Relaxed structures from a DFT study of the etch step (*Si)3Si(OH) + OH(g) → Si-O-Si, with the radical bridging the two atoms whose bond has parted (OH• breaking the Si-Si back bond) on Si(111), with one H on each top Si atom

They can include metastable forms and reference structures, such as a clean host or a free molecule. Learned potentials proposed many of the starting structures, and made any amorphous part.

A slab (H19O2Si54), relaxed in r2SCAN+rVV10 with the first 27 atoms held:
75
Lattice="11.531 0 0 -5.7655 9.9861 0 0 0 25" pbc="T T F"
H 1.922 1.11 6
H 5.765 1.11 6
H 9.609 1.11 6
H 0 4.438 6
H 3.844 4.438 6
H 7.687 4.438 6
H -1.922 7.767 6
H 1.922 7.767 6
H 5.766 7.767 6
Si 1.922 1.11 7.496
Si 5.765 1.11 7.496
Si 9.609 1.11 7.496
Si 0 4.438 7.496
Si 3.844 4.438 7.496
Si 7.687 4.438 7.496
Si -1.922 7.767 7.496
Si 1.922 7.767 7.496
Si 5.766 7.767 7.496
Si 0 0 8.28
Si 3.844 0 8.28
Si 7.687 0 8.28
Si -1.922 3.329 8.28
Si 1.922 3.329 8.28
Si 5.766 3.329 8.28
Si -3.844 6.657 8.28
Si 0 6.657 8.28
Si 3.844 6.657 8.28
Si -0.005 0.009 10.627
Si 7.691 0.007 10.626
Si -1.922 3.336 10.63
Si 1.922 3.33 10.627
Si 5.768 3.327 10.622
Si 0.019 6.644 10.642
Si 7.671 6.647 10.642
Si 3.842 6.652 10.639
Si -1.919 9.974 10.607
Si -0.001 2.228 11.42
Si 3.844 2.215 11.381
Si 7.688 2.225 11.423
Si -1.923 5.557 11.42
Si -3.844 8.884 11.392
Si 0 8.879 11.394
Si 3.843 8.876 11.413
Si 1.945 5.532 11.473
Si 5.741 5.53 11.461
Si 3.849 2.264 13.698
Si -3.817 8.935 13.727
Si -0.02 8.934 13.729
Si -0.008 2.24 13.772
Si 7.692 2.232 13.775
Si 1.931 5.543 13.847
Si 5.746 5.51 13.83
Si -1.925 5.576 13.77
Si 3.841 8.875 13.761
Si 9.61 1.11 14.529
Si 1.946 1.186 14.514
Si 5.733 1.167 14.508
Si -1.922 7.809 14.515
Si 1.87 7.812 14.502
Si 5.808 7.802 14.484
Si -0.022 4.458 14.557
Si 7.702 4.451 14.555
Si 3.824 4.903 15.124
H 1.957 1.129 16.005
H 5.716 1.124 16.001
H 9.612 1.102 16.025
H 7.731 4.437 16.05
H -1.923 7.823 16.01
H 1.843 7.879 15.996
H 5.834 7.859 15.981
O 3.789 3.54 16.076
H -0.059 4.436 16.052
H 3.94 6.901 16.279
O 3.862 5.955 16.422
H 3.788 3.762 17.016

A slab (H19O2Si54, net moment 1 μB), relaxed in r2SCAN+rVV10 with the first 27 atoms held:
75
Lattice="11.531 0 0 -5.7655 9.9861 0 0 0 25" pbc="T T F"
H 1.922 1.11 6
H 5.765 1.11 6
H 9.609 1.11 6
H 0 4.438 6
H 3.844 4.438 6
H 7.687 4.438 6
H -1.922 7.767 6
H 1.922 7.767 6
H 5.766 7.767 6
Si 1.922 1.11 7.496
Si 5.765 1.11 7.496
Si 9.609 1.11 7.496
Si 0 4.438 7.496
Si 3.844 4.438 7.496
Si 7.687 4.438 7.496
Si -1.922 7.767 7.496
Si 1.922 7.767 7.496
Si 5.766 7.767 7.496
Si 0 0 8.28
Si 3.844 0 8.28
Si 7.687 0 8.28
Si -1.922 3.329 8.28
Si 1.922 3.329 8.28
Si 5.766 3.329 8.28
Si -3.844 6.657 8.28
Si 0 6.657 8.28
Si 3.844 6.657 8.28
Si 3.842 0.022 10.643
Si 7.694 0.005 10.629
Si 1.926 3.312 10.625
Si 5.765 3.328 10.644
Si 9.607 3.32 10.63
Si 7.672 6.65 10.642
Si -0.017 6.664 10.603
Si 3.859 6.662 10.624
Si -5.758 9.984 10.63
Si 1.923 5.547 11.329
Si 0.002 2.215 11.421
Si 7.687 2.218 11.438
Si -1.919 5.543 11.393
Si -3.836 8.874 11.421
Si 0.004 8.873 11.385
Si 3.85 8.878 11.416
Si 3.848 2.245 11.479
Si 5.749 5.534 11.468
Si 1.873 5.564 13.629
Si -1.89 5.535 13.73
Si 0.014 8.851 13.718
Si 0.011 2.198 13.774
Si 7.678 2.217 13.796
Si 5.761 5.55 13.84
Si -3.821 8.869 13.773
Si 3.869 8.877 13.767
Si 3.842 2.227 13.858
Si 5.778 1.046 14.542
Si 9.608 1.108 14.537
Si 0.036 4.425 14.498
Si 7.737 4.451 14.533
Si -1.891 7.744 14.509
Si 1.945 7.741 14.469
Si 1.925 1.089 14.564
Si 5.789 7.777 14.553
Si 4.315 4.176 15.135
H 5.813 0.886 16.021
H 9.622 1.095 16.032
H 0.068 4.488 15.991
H 7.853 4.499 16.019
H 2.697 5.572 15.986
H -1.871 7.741 16.005
H 1.914 7.675 15.968
H 5.782 7.816 16.049
H 1.884 1.067 16.058
O 5.348 3.458 16.225
O 3.299 4.867 16.242
H 5.377 3.889 17.085

A slab (H19O2Si54), relaxed in r2SCAN+rVV10 with the first 27 atoms held:
75
Lattice="11.531 0 0 -5.7655 9.9861 0 0 0 25" pbc="T T F"
H 1.922 1.11 6
H 5.765 1.11 6
H 9.609 1.11 6
H 0 4.438 6
H 3.844 4.438 6
H 7.687 4.438 6
H -1.922 7.767 6
H 1.922 7.767 6
H 5.766 7.767 6
Si 1.922 1.11 7.496
Si 5.765 1.11 7.496
Si 9.609 1.11 7.496
Si 0 4.438 7.496
Si 3.844 4.438 7.496
Si 7.687 4.438 7.496
Si -1.922 7.767 7.496
Si 1.922 7.767 7.496
Si 5.766 7.767 7.496
Si 0 0 8.28
Si 3.844 0 8.28
Si 7.687 0 8.28
Si -1.922 3.329 8.28
Si 1.922 3.329 8.28
Si 5.766 3.329 8.28
Si -3.844 6.657 8.28
Si 0 6.657 8.28
Si 3.844 6.657 8.28
Si 3.847 0.017 10.648
Si -1.917 3.32 10.629
Si 1.909 3.332 10.631
Si 5.787 3.326 10.629
Si -3.821 6.651 10.616
Si -0.008 6.653 10.621
Si 3.848 6.663 10.62
Si 1.925 9.98 10.625
Si 5.769 9.978 10.623
Si 0.008 2.202 11.402
Si 7.705 2.203 11.397
Si 3.855 2.272 11.429
Si -1.907 5.526 11.413
Si 1.931 5.548 11.372
Si 5.781 5.548 11.355
Si -3.831 8.863 11.378
Si 0.01 8.864 11.38
Si 3.854 8.873 11.39
Si 0.012 2.185 13.749
Si 7.698 2.19 13.743
Si 1.877 5.554 13.709
Si 5.85 5.561 13.682
Si -3.81 8.79 13.716
Si 0.012 8.778 13.715
Si 3.85 8.863 13.735
Si 3.857 1.901 13.76
Si -1.899 5.491 13.767
Si 1.874 0.971 14.508
Si 5.853 0.965 14.49
Si 9.622 1.083 14.513
Si 0.03 4.385 14.537
Si 7.704 4.395 14.524
Si -1.896 7.701 14.523
Si 1.939 7.748 14.494
Si 5.789 7.758 14.469
Si 3.876 4.99 14.725
O 3.852 3.265 14.988
H 4.24 2.995 15.837
H 1.955 0.991 16.004
H 5.775 1.013 15.992
H 9.625 1.076 16.011
H 0.064 4.399 16.032
H 7.662 4.407 16.021
H -1.887 7.738 16.019
H 1.932 7.729 15.991
H 5.796 7.711 15.973
O 3.925 5.342 16.339
H 4.302 6.19 16.591
